Calculated properties

HSE06 gives Na<sub>2</sub>CeMnSe<sub>4</sub> (sodium cerium manganese selenide) (space group No. 10) a calculated smallest valence-to-conduction band separation at the same k-point of 1.27 eV.
HSE06 predicts that Ba<sub>2</sub>CaO<sub>2</sub>Cl<sub>2</sub> (space group No. 139) has a calculated smallest valence-to-conduction band separation at the same k-point of 4.64 eV and a calculated E<sub>g</sub> (with SOC) of 4.63 eV.
r2SCAN+rVV10 predicts that Cs<sub>2</sub>VTe<sub>2</sub>Se (space group No. 12) has a V<sub>zz</sub>(V) of 6.43 ×10²¹ V/m², an EFG asymmetry parameter η at the V site of 0.58, a V quadrupolar coupling magnitude of 8.08 MHz, a highest V NQR frequency of 1.67 MHz, a V<sub>zz</sub>(Se) of -2.72 ×10²¹ V/m² and an EFG asymmetry parameter η at the Se site of 0.99.
r2SCAN+rVV10 gives C12H16GaNO5W (space group P-1) a Ga quadrupolar coupling magnitude of 74.2 MHz, a highest Ga NQR frequency of 40.1 MHz, a V<sub>zz</sub>(W) of 16.3 ×10²¹ V/m² and an EFG asymmetry parameter η at the W site of 0.22.